## gaseous WO2Br2⁺, doublet, cation of: dibromodioxotungsten
ωB97X-D3(BJ) results
Hirshfeld charge of the tungsten atom: 0.83 e
least positive Hirshfeld partial charge among the oxygen atoms: -0.13 e
maximum Hirshfeld partial charge among the O atoms: -0.03 e
Hirshfeld charge on each Br atom: 0.16 e
Hirshfeld ρs(W): -0.10
lowest integrated spin density on a single O atom (Hirshfeld partitioning): 0.25

## gaseous W(O)H, name: hydridooxotungsten
ωB97X-D3(BJ) results
Hirshfeld charge of the tungsten atom: 0.47 e
Hirshfeld charge of the oxygen atom: -0.33 e
Hirshfeld charge of the hydrogen atom: -0.14 e
Hirshfeld ρs(W): 2.95
Hirshfeld ρs(O): 0.01
Hirshfeld ρs(H): 0.05

## gaseous WCl5(SH)⁻, doublet, anion of: pentachloro(sulfanyl)tungsten
ωB97X-D3(BJ) results
Hirshfeld charge of the tungsten atom: 0.41 e
least positive Hirshfeld partial charge among the chlorine atoms: -0.31 e
maximum Hirshfeld partial charge among the Cl atoms: -0.22 e
SH group Hirshfeld charge: -0.16 e
Hirshfeld ρs(W): 0.78
lowest integrated spin density on a single Cl atom (Hirshfeld partitioning): 0.00

## gaseous WO2H(OiPr)⁺, doublet, cation of: hydrido(isopropoxo)dioxotungsten
ωB97X-D3(BJ) results
Hirshfeld charge of the tungsten atom: 0.92 e
charge from Hirshfeld population analysis on each terminal O bound to the central W: -0.26 e
partial charge (Hirshfeld) of the lone H on central W: -0.04 e
net charge on the O-i-Pr group from Hirshfeld population analysis: 0.62 e
Hirshfeld ρs(W): -0.01
Hirshfeld spin population ρ_spin of each single-atom O substituent on the central W: 0.03

## gaseous W(CO)(PH3)⁺, sextet, cation of: carbonyl(phosphine)tungsten
ωB97X-D3(BJ) results
Hirshfeld charge of the tungsten atom: 0.40 e
Hirshfeld partial charge on the carbonyl (CO) ligand: 0.18 e
net charge on coordinated phosphine from Hirshfeld population analysis: 0.42 e
Hirshfeld ρs(W): 4.51
carbonyl ligand Hirshfeld spin population: 0.32
Hirshfeld spin population of the coordinated phosphine: 0.16

## gaseous W(PH3)⁻, quartet, rearranged, anion of: (phosphine)tungsten
ωB97X-D3(BJ) results
Hirshfeld charge of the tungsten atom: -0.38 e
Hirshfeld ρs(W): 2.86

## gaseous WSF4⁻, doublet, anion of: tetrafluorosulfidotungsten
ωB97X-D3(BJ) results
Hirshfeld charge of the tungsten atom: 0.54 e
Hirshfeld charge of the sulfur atom: -0.36 e
Hirshfeld charge on each F atom: -0.29 e
Hirshfeld ρs(W): 0.85
Hirshfeld ρs(S): -0.04
unpaired spin population on each fluorine from Hirshfeld analysis: 0.05

## gaseous WO2(NMe2), name: (dimethylamido)dioxotungsten
ωB97X-D3(BJ) results
Hirshfeld charge of the tungsten atom: 0.72 e
Hirshfeld charge on each O atom: -0.38 e
dimethylamido ligand charge (Hirshfeld): 0.04 e
Hirshfeld ρs(W): 0.99
unpaired spin population on each oxygen from Hirshfeld analysis: 0.01
spin population (Hirshfeld) on N(CH3)2: 0.00

## gaseous W(NtBu)(NMe2)2, name: (tert-butylimido)bis(dimethylamido)tungsten
ωB97X-D3(BJ) results
Hirshfeld charge of the tungsten atom: 0.30 e
NtBu Hirshfeld charge: -0.19 e
Hirshfeld charge q(NMe2) of each dimethylamido ligand: -0.05 e

## gaseous W(NH2), name: amidotungsten
ωB97X-D3(BJ) results
remark: a ground state's spin is unsure
Hirshfeld charge of the tungsten atom: 0.03 e
Hirshfeld charge on the NH2 ligand: -0.03 e
Hirshfeld ρs(W): 2.96
Hirshfeld spin population of the amido group: 0.04

## gaseous W(CO)3(N2), name: tricarbonyl(dinitrogen)tungsten
ωB97X-D3(BJ) results
Hirshfeld charge of the tungsten atom: 0.30 e
min. signed Hirshfeld charge on one CO ligand: -0.14 e
max. signed Hirshfeld charge on one CO ligand: -0.09 e
Hirshfeld charge on the dinitrogen ligand: 0.07 e

## gaseous WHF⁻, quartet, anion of: fluorohydridotungsten
ωB97X-D3(BJ) results
remark: a ground state's spin is unsure
Hirshfeld charge of the tungsten atom: -0.44 e
Hirshfeld charge of the hydrogen atom: -0.22 e
Hirshfeld charge of the fluorine atom: -0.34 e
Hirshfeld ρs(W): 2.91
Hirshfeld ρs(H): 0.03
Hirshfeld ρs(F): 0.06